[DFT-r2SCAN] W6Re (C2/m): E_form = 0.0 eV per atom
[DFT-r2SCAN] 1T-titanium(IV) selenide, two-dimensional crystal, 3 monolayers: average DOS within approximately ±0.2 eV of the Fermi level = 0.224 states/eV per atom
[PET-OMAD-S (machine-learned potential)] CGe₇ (P4̄3m), V_C (q = 0) center, 32-atom supercell, C-rich conditions: energy of formation = -0.2 eV
[DFT-PBEsol] AlBiO₆Sc₂ (R3): E_form = -2.9 eV per atom